Ba1 F1 Mn1 P1 [#129] was studied in r2SCAN, where its rms thermal displacement of F atoms parallel to c at 298 K equals 0.112 Å and its rms thermal displacement of F atoms normal to the c axis at 298 K equals 0.105 Å. Mg1 Ni1 O8 W2 [#1] (at a temperature of 600 K) was studied in r2SCAN+U, where its phonon thermal conductivity along the a axis equals 3.1 W/m-K, its κL along b equals 2.9 W/m-K and its lattice thermal conductivity along [001] equals 2.2 W/m-K. C36 Laves phase HfZn2 was studied in r2SCAN, where its rms atomic displacement of hafnium per Cartesian direction at 0 K equals 0.031 Å and its rms atomic displacement of zinc per Cartesian direction at 0 K equals 0.043 Å. Within r2SCAN, Cl1 Li4 N1 [#166] is found to have a heat capacity per unit mass at constant volume and 298 K of 1.51 kJ/(kg K). Within r2SCAN+rVV10 and r2SCAN, orthorhombic trithallium lead pentabromide is found to have a k²_max (thickness-shear mode) of 0.1 %, a maximum effective transverse piezoelectric stress constant of a clamped thin film of 0.08 C m⁻² and a largest energy harvesting figure of merit e31,f²/ε of 0.03 GPa. Ba2As2O7 (barium pyroarsenate) [#2] was studied in r2SCAN, where its static k value equals 9.2. Within r2SCAN with spin–orbit coupling, mobile holes (h⁺) in 3R-molybdenum disulfide [#160] (remark: The undoped crystal's own electrons and holes change the coefficient by 10 μV/K or more up to 10¹⁸ per cm³ at 900 K, and the second set's often at heavier doping and lower temperature too. Those values hang on the gap, and on giving electrons and holes the same relaxation time. r2SCAN usually makes a gap too narrow. HSE06 gives these bands a gap of 1.41 eV) is found to have a peak relaxation-time-normalized power factor at room temperature of 3.6 ×10¹⁰ W/(m K² s), a peak relaxation-time-normalized power factor at 600 K of 10 ×10¹⁰ W/(m K² s) and a peak relaxation-time-normalized power factor at 900 K of 19 ×10¹⁰ W/(m K² s). Within r2SCAN, α-zirconium oxide phosphate (at a temperature of 300 K) is found to have a phonon thermal conductivity along the a axis of 4.2 W/m-K, a κL along b of 7.0 W/m-K and a lattice thermal conductivity along [001] of 2.9 W/m-K. Experimentally, Zr2O(PO4)2 (β, Cmce) has a thermal conductivity of 4.01 W/(m K) (ceramic, 298 K, about 96% dense).